Calculated properties

| Formula | Theory | Closest C(ads)–Ru(surf) contact [angstrom] | Longest C-C bond length in the adsorbate [angstrom] | Longest C–H bond in the adsorbed species [angstrom] |
|---|---|---|---|---|
| CH2CCC adsorbed on Ru(0001) | rev-vdW-DF2 | 2.00 | 1.44 | 1.10 |